Calculated properties

According to PET-OMat-S (machine-learned potential), Co2Rh in I4/mcm has a lowest zone-centre optic mode frequency (negative when imaginary) of -61.48 cm⁻¹.